tetragonal ordered CdTe0.2S0.8(1 0 1) slab (space group #119); DFT (r2SCAN) (remark: may be polar); γ_surf 0.46 J/m^2